DFT-HSE06 run on Sn2GeSi [Pm], neutral Sn interstitial, 24-atom cell finished: electronic DOS in a window of about ±0.4 eV centered on the Fermi energy = 0.121 states/eV per atom
PET-OMAD-S+D3(BJ) (machine-learned potential) run on In4P3As [I212121, orthorhombic] finished: Hill shear modulus = 29.61 GPa, VRH-averaged elastic modulus E = 77.26 GPa, Poisson's ratio from the Hill-averaged bulk and shear moduli = 0.305, hardness (Vickers, empirical estimate) = 4.471 GPa
v2-sregTM run on hcp Fe [P63/mmc], Al substituting for Fe, 1 in 36 (remark: doubtful: the cells may be in different spin or electronic states, so their differences needn't come from the stated change) finished: total spin moment per cell = 4.271 μB
DFT-r2SCAN run on CdZn3S4 [R3m], (11-20) surface, 7.7 Å film finished: ionisation energy = 6.4 eV